When bulk PbS (rocksalt, Fm-3m) is measured, the smallest direct gap is 0.41 eV (300 K, direct).
Q: What does hybrid DFT (HSE06) give for the (110) surface of galena (PbS) (Fm-3m) (4.2 Å film)?
A: The theoretical smallest direct gap is 2.606 eV.

Task: estimate the DFT-PBEsol result for C substituting for N (next to 3 In and 3 Y) in Y2ScInN4 (R3m) (6.25% C) (remark: doubtful).
Answer: net spin moment of the cell 0.149 μB and largest spin moment on one atom 0.032 μB

Q: What does PW91 give for a carbon atom occupying a nitrogen lattice site (C<sub>N</sub>) (site 4 of 4) in GeSi<sub>2</sub>N<sub>4</sub> (Cc) (1/16 substitution) (remark: doubtful: it includes the strain energy of another functional's geometry)?
A: The substitution energy is 2.95 eV.

Q: What does DFT (LDA) give for a two-dimensional crystal of ZrSnS<sub>2</sub>Se<sub>2</sub> (Cm) (1 layer thick)?
A: The density of states within about 0.2 eV of the Fermi level is 0.165 states/eV per atom.